Ti$_{5}$GeSb$_{2}$ [No. 140]; r²SCAN; computed energy gap: 0.0 eV
Sr$_{2}$TeBr$_{2}$ [No. 166], sheet, N = 3 layers; HSEsol+SOC (remark: doubtful: the result may owe much to the strain of another method's geometry); computed energy gap: 3.4 eV